First-principles data

| Compound | Symmetry | Method | Result |
|---|---|---|---|
| Ba$_{2}$Mg$_{4}$SnGe$_{3}$ | P$\bar{4}$m2, #115 | r²SCAN | interband ε2 (3 eV) 20; interband ε2 (5 eV) 5.8 |
| PtCu$_{2}$Ga$_{2}$ | C2/m, #12 | r²SCAN | interband ε2 (0.5 eV) 59; interband ε2 (0.75 eV) 37; interband ε2 (1 eV) 33; interband ε2 (1.25 eV) 28; interband ε2 (1.5 eV) 23; interband ε2 (2 eV) 16 |
| BaIrCuGa2 | P4/mmm | r²SCAN | interband ε2 (0.5 eV) 3.1; interband ε2 (0.75 eV) 2.2; interband ε2 (1 eV) 1.9; interband ε2 (1.25 eV) 2.5; interband ε2 (1.5 eV) 5.6; interband ε2 (2 eV) 10 |
| MgCu$_{3}$Ga$_{3}$ | R$\bar{3}$, #148 | r²SCAN | interband ε2 (0.5 eV) 48; interband ε2 (0.75 eV) 20; interband ε2 (1 eV) 13; interband ε2 (1.25 eV) 11; interband ε2 (1.5 eV) 9.8; interband ε2 (2 eV) 18 |
| V3Mn2Fe | P4/mmm | r²SCAN | interband ε2 (3 eV) 22; interband ε2 (5 eV) 9.3 |
| W$_{2}$Mn$_{3}$Si | P6$_{3}$/mmc, #194 | r²SCAN | interband ε2 (0.5 eV) 107; interband ε2 (0.75 eV) 72; interband ε2 (1 eV) 44; interband ε2 (1.25 eV) 41; interband ε2 (1.5 eV) 36; interband ε2 (2 eV) 30 |
| Ca$_{2}$PdAg | P2$_{1}$/m, #11 | r²SCAN | interband ε2 (0.5 eV) 20; interband ε2 (0.75 eV) 20; interband ε2 (1 eV) 18; interband ε2 (1.25 eV) 22; interband ε2 (1.5 eV) 21; interband ε2 (2 eV) 11 |
| Y$_{3}$Ni$_{2}$Ge$_{3}$ | Cmcm, #63 | r²SCAN | interband ε2 (3 eV) 14; interband ε2 (5 eV) 9.7 |